non-crystalline HfO2 with 6.7 surface OH groups per square nanometer, reaction SiH4 → SiH3* + H*, supercell area 1.19 nm², p_gas = 10 Pa / transition-state theory on r2SCAN+rVV10 (remark: this method missed its lab check on sticking probabilities; a higher saddle may lie on the way; one patch of a glass that a learned potential made; other bonds change too; the saddle covers only part of the step; with estimated vibrations) / base-10 logarithm of the Arrhenius A factor for reaction from the adsorbed precursor state in s⁻¹ at 250 °C: 11.2 / log10(k/s⁻¹) from the adsorbed state at 250 °C: 4.5
vacant Ga site near the interface of an amorphous Al2O3 overlayer on amorphous InGa3Zn2O8, at a depth of 2.2 Å in amorphous InGa3Zn2O8 from interface 1 / HISS (remark: one site in one model; includes a wider rearrangement of the stack; the same calculation in HSE06 missed its lab check) / +1/0 trap level above the valence band edge of amorphous InGa3Zn2O8: 1.54 eV / 0/-1 trap level above the valence band edge of amorphous InGa3Zn2O8: 2.00 eV
NbPS (space group Immm, orthorhombic), structure optimized with r2SCAN, axes chosen so that c > b > a / r2SCAN + SOC / ⟨vF⟩: 3.38 ×10⁵ m/s
Ir(C2H4) adsorbed on Si-terminated IrSi(011) (axes b < a < c) / RPBE//rev-vdW-DF2 (remark: the same calculation in rev-vdW-DF2 missed its lab check) / ΔEf (vs. Ir(s), CH4(g), H2(g)): 2.24 eV
amorphous In-Ga-O with In:Ga = 3:1, In atom (neighbours O at 2.05, 2.13, 2.14, 2.25, 2.31 and 2.31 Å; nearest metal Ga at 3.14 Å), non-defective cell, melt-quench realization 1 / r2SCAN (remark: not checked against measurements; a learned potential made the glass) / initial-state In 1s core-level binding energy shift relative to the In average in the defect-free film: 0.20 eV
bare (110) face of molybdenum, reaction [C4H10O3P]* + Mo(cht)(CO)3 → [C4H10O3P]Mo(cht)(CO)2* + CO (Mo(cht)(CO)3 = tricarbonyl(cycloheptatriene)molybdenum) at a full inhibitor layer of butylphosphonic acid (bound by BuPO3H2 → PC4H10O3* + ½ H2; 5.9 per nm²), in-plane cell area 1.54 nm² / rev-vdW-DF2//r2SCAN+rVV10 (remark: not checked against measurements; from a constrained structure, not a true saddle) / transition-state level, with the zero of energy at the separated reactants: 6.87 eV / transition-state energy relative to the adsorbed state: 7.30 eV
SiO2 on (001)-oriented Si, Si dangling bond (backed by three Si, a model of the Pb1 centre) with added S near the interface, distance from interface 2 into the Si: 0.7 Å / HSE06 (remark: one site in one model; shallow levels aren't counted; a lower structure may be missing; the passivant also bonds to other atoms) / energetically favored charge state with EF at the VBM of silicon: 1 e / q at EF = E_CBM of Si: -1 e
isolated neutral Rh–Hg diatomic system, lowest state found, referenced to the free atoms / scalar-relativistic MP2 (remark: not checked against measurements) / interatomic potential energy U(r) at r = 2.6 Å: -0.747 eV
gaseous PtMe3(OH), name: hydroxotrimethylplatinum / B2GP-PLYP-D3(BJ)//ωB97X-D3(BJ) (remark: not checked against measurements) / vertical IE: 8.78 eV / adiabatic ionization energy (rearranged cation): 7.94 eV / E(neutral) − E(anion) with both at the neutral equilibrium geometry: 0.33 eV / AEA (anion consists of loosely bound fragments): 1.56 eV / vertical detachment energy of the anion (weakly bound fragments): 2.89 eV
ZnEt2 adsorbed on Ru(0001), with a quarter layer of O in hcp hollows (2×2), coverage 0.57 per nm², reacted: split into ZnC2H5 (on Ru) and C2H5 (on Ru), 1 Zn-C bond opened / vdW-DF2 (remark: not checked against measurements; other products may be lower) / reactive adsorption energy from the gas (negative if exothermic): -1.05 eV
adsorbate-free monoclinic WO3(001) surface, ordered monolayer of the thiol C12H10S (R-SH → RS* + H*, R = biphenyl-4-yl, H* on a surface anion), molecules packed at 3.69 per nm², 2 to a cell / rev-vdW-DF2 (remark: protons moved, so the layer isn't quite the equation's product) / number of adsorbate–surface bonds averaged over the molecules: 1 per molecule / average length of the bonds between the molecule's sulfur and surface tungsten: 2.86 Å
the reaction NH* + O* → OH* + N* on N/Ti-terminated TiN(100) / RPBE//rev-vdW-DF2 (remark: not checked against measurements) / ΔEr (each adsorbed species calculated separately): 1.32 eV
the aqueous equilibrium [MoO3F(OH)(H2O)]²⁻ + HF ⇌ [MoO3F2(H2O)]²⁻ + H2O / r2SCAN-D4/SMD//B3LYP-D4 with 12 explicit outer waters (remark: not checked against measurements, and ωB97M-V/SMD's mean absolute error on binding constants is 1.8 log units) / log10 equilibrium constant (25 °C): 6.3
gaseous SnCl3(OCH2CF3)⁻, doublet, anion of: trichloro(2,2,2-trifluoroethoxo)tin / ωB97X-D3(BJ) / energy of zero-point vibrations: 1.362 eV
SiHF* → SiF* + H* on the Si-terminated CoSi2(111) surface / harmonic transition-state theory on rev-vdW-DF2 (remark: this method missed its lab check on barriers) / log₁₀ of the forward rate constant kf (s⁻¹) at 200 °C: 3.8 / log₁₀ of the forward rate constant kf (s⁻¹) at 300 °C: 5.5 / log₁₀ of the forward rate constant kf (s⁻¹) at 400 °C: 6.6 / log10 of the reverse rate constant in s⁻¹ at 300 °C, per site at unit coverages: 4.8
titanium silicide Ti5Si3 (space group P6_3/mcm, hexagonal), Ag interstitial migration / r2SCAN / Ag magnetic moment at the saddle point: 0.0 Bohr magnetons / relaxation volume ΔV_rel at the transition state: 20.2 Å3 / minimum Ag-Ti distance at the transition state: 2.32 Å / minimum Ag-Si distance at the transition state: 2.89 Å
Al(N(CH3)2)Cl* → AlCl* + N(CH3)2* on the Al-terminated γ-TiAl(110) surface / optB88-vdW//rev-vdW-DF2 (remark: this method puts whole depositions too far uphill) / ΔEr (each adsorbed species calculated separately): 0.43 eV
gas-phase dissociative ionization e⁻ + WEtCl5 → WCl5⁺ + C2H5 + 2 e⁻ / ωB97M-V//ωB97X-D3(BJ) (remark: not checked against measurements) / thermochemical threshold Eth(0 K): 9.61 eV
the gas-phase reaction TaO(NEt2)3 → TaO(NEt2)2 + NEt2 / ωB97M(2)//PBE0-D3(BJ) (remark: not checked against measurements) / DH_298 (bond dissociation enthalpy): 390.9 kJ mol⁻¹
amorphous Hf2Si2O5N2, reaction Si-N + NH3 → Si-NH2 + H-N of one molecule with one Si-N bond, at one 1.69 Å bond picked as typical, with the attacked Si bonded to 2 O and 2 N, and the leaving N to 3 Si at angles of 120° and 151° to the bond / PBE0-D3(BJ) on r2SCAN+rVV10 geometries (remark: a learned potential made the glass; the attacked bond doesn't fully break) / computed electronic gap of the cell at k = 0 in the transition state (TS): 4.39 eV / computed Eg (supercell, Γ, product state): 4.92 eV
rutile TiO2 with 2 Y for Ti and 1 O vacancy in 8 formula units, lowest arrangement found, (101) film clamped to the lattice of RuO2, space group P1 / LDA (remark: not checked against measurements; the rutile cell is partly reconstructed) / strain-induced energy change ΔE from the zero-stress state: 76.7 meV per formula unit / average in-plane stress (tensile positive): -3.0 GPa / in-plane film strain due to the basal lattice mismatch (positive if tensile): -5.65 % / in-plane film strain due to the mismatch in c (positive if tensile): -0.73 %
Si3Ge:C (P-4m2, [C] = 7.5×10²⁰ cm⁻³, 6.25% of Ge sites), ordered alloy, periodically repeated neutral dopants, lattice constants fixed at the undoped r2SCAN values, no SOC / TASK on r2SCAN geometries (remark: not checked against measurements) / ΔE_VBM (doped minus undoped, host cores aligned): -0.025 eV / VBM spectral weight: 95 % / C contribution to the valence band maximum: 1.5 % / conduction-band shift ΔEc relative to the undoped crystal, aligned at the host cores: 0.010 eV / fraction of spectral weight preserved at the conduction band edge: 95 % / C character of the CBM: 1.4 %
wurtzite AlN alloyed with Mg and V at 33.3% and 16.7% of the cation sites, respectively, no applied stress, one SQS realization with cell contents Al24Mg16V8N48, uniformly poled (one domain) / LDA (remark: not checked against measurements; the gap is narrow, which makes responses unsure) / 31 component of the piezoelectric stress tensor e: -0.58 C/m² / 15 component of the piezoelectric stress tensor e: -0.20 C/m² / e31,f piezoelectric coefficient of a substrate-clamped film: -2.59 C/m²
gaseous VCp, name: (cyclopentadienyl)vanadium / CCSD(T)//ωB97X-D3(BJ) (remark: not checked against measurements; a ground state's spin is unsure) / EA_ad: 0.31 eV / anion vertical electron detachment energy (VEDE): 0.30 eV